Computed values

## YPdAs [F-43m]
PBEsol results
hole mass (harmonic mean over directions): 0.103 m_e
shear modulus (Hill average): 39.96 GPa
Young's modulus (Hill average): 106.5 GPa
elastic constant C11: 149.3 GPa
elastic constant C12: 84.43 GPa

## KRbRuSe2Cl4 [I-4m2]
r²SCAN+D3(BJ) results
remark: doubtful: the gap is so narrow that the bands may be inverted
hole mass (harmonic mean over directions): 0.565 m_e

## K3InBr4 [I4/mmm]
MN15-L results
hole mass (harmonic mean over directions): 0.455 m_e

## Sr2SeS5 [P1]
r²SCAN results
hole mass (harmonic mean over directions): 0.798 m_e
highest zone-centre vibration of the computed cell: 476.6 cm⁻¹
energy of mixing from SrSe3 and SrS3 in the Pc structure: -1.362 meV/atom

## AuHg2BSe2S2 [Pmn21]
HSE06 results
remark: doubtful
hole mass (harmonic mean over directions): 0.771 m_e

## Cu2CoIrS4 [Pm]
LDA+U results
remark: doubtful
hole mass (harmonic mean over directions): 1.160 m_e

## TaNb3Co4Si4 [P-43m]
LDA results
hole mass (harmonic mean over directions): 0.548 m_e
shear modulus (Hill average): 119.1 GPa
Young's modulus (Hill average): 303.2 GPa
highest zone-centre vibration of the computed cell: 387.5 cm⁻¹
energy of mixing from NbCoSi and TaCoSi in the F-43m structure: -0.205 meV/atom
Poisson's ratio (Hill average): 0.273

## Lu3CuO6 [P-1]
LDA results
remark: doubtful
hole mass (harmonic mean over directions): 1.231 m_e